Simulation summary

crystal  symmetry  system  functional  remark  result
Be3 Mg1 Te4  I-42m  face: (1 1 0)  a search for surface states (r²SCAN+rVV10)  -  calculated total extent of surface states into the band gap 0.23 eV; calculated intrusion of filled surface bands into the bulk gap 0.00 eV; calculated extent of unoccupied surface states into the band gap 0.23 eV
Ge1 N1 Ni7  Pmma  -  r2SCAN  -  density 8.60 g/cm3; energy relative to the most stable decomposition products 94 meV/atom; cohesive energy 4.60 eV atom⁻¹; density of states at the Fermi level 0.73 per eV per atom
O3 Ra1 Ti1  P63/mmc  (10-11)-oriented surface  r²SCAN+rVV10  may be polar  surface energy γ 1.49 J/m²
SrY3GaS3  Pm-3m  (100) surface  RPBE  -  E_ad of N using RPBE 0.16 eV
ZrTi7N8  Fm-3m  -  r2SCAN  -  V/N 9.8 Å³/atom
GaCH3Te  P312  -  HSE06  -  calculated smallest direct gap 2.68 eV
Hg3Bi4Sb2  P-1  -  r²SCAN+rVV10  -  shear modulus 10 GPa; modulus of elasticity 27 GPa
Ir1 S6 Y3  Ia-3  -  r2SCAN  -  density 4.65 g/cm3; energy relative to the most stable decomposition products 168 meV/atom; cohesive energy 5.49 eV atom⁻¹
Ag2 Ge1 S4 Tl2  C222  -  r2SCAN  -  calculated band gap E_g 1.54 eV
Cs2SrTaO3F3  R3m  -  r2SCAN  -  ion-clamped dielectric constant (r²SCAN) 2.86
Na1 Pd2 Pt6 Si6  Cmm2  (201)-oriented surface  r2SCAN  -  surface energy γ 1.22 J/m²
kieserite-type MgSeO4·H2O  C2/c  -  PBEsol  -  net magnetization 0.00 Bohr magnetons per atom